Computed values

When a film of Au5Sn on β-Ga2O3(-201) is calculated with r2SCAN, the areal energy density of the interface is 0.72 J/m2. When a film of MoB on AlGaAs2(001) is calculated with r2SCAN, the areal energy density of the interface is 1.94 J/m2. We ran r2SCAN on a film of TiAl on BAs(110) and found that its areal energy density of the interface is 0.74 J/m2. When a film of NbCrN on β-Ga2O3(001) is calculated with r2SCAN, the areal energy density of the interface is -0.29 J/m2. When V on AlN(000-1) is calculated with r2SCAN, the areal energy density of the interface is 2.04 J/m2. We ran r2SCAN on NbNi3 on Ge(110) and found that its areal energy density of the interface is 0.75 J/m2. We ran r2SCAN on a film of GdSi2 on Si(001), with segregated Pt and found that its areal energy density of the interface is 0.23 J/m2. When AuGa2 on In2AsP(001) is calculated with r2SCAN, the areal energy density of the interface is 0.49 J/m2. When LaSi on ZnO(000-1) is calculated with r2SCAN, the areal energy density of the interface is -4.85 J/m2. When a film of CoSi2 on Si(110), with segregated As is calculated with r2SCAN, the areal energy density of the interface is 1.03 J/m2. We ran r2SCAN on a film of Co2Si on H-terminated diamond(110) and found that its areal energy density of the interface is 1.15 J/m2. When a film of NbIr3 on Ge(001) is calculated with r2SCAN, the areal energy density of the interface is 1.05 J/m2.